Calculations on a substitutional magnesium impurity at the tin site (Mg_Sn) in rutile stannic oxide (charge 0, spin 1, about C2v symmetry, nucleus: Sn with 6 O at 2.03 to 2.08 Å, 3.58 Å from the atom with the most spin, mean of 4 alike) with HSE06 (remark: the isotropic part lacks core polarization) yield a smallest-magnitude ¹¹⁹Sn A-tensor principal component of 9.52 MHz, an A(¹¹⁹Sn) principal value (middle in magnitude) of 11.2 MHz and a principal ¹¹⁹Sn hyperfine coupling constant of largest magnitude of 11.6 MHz.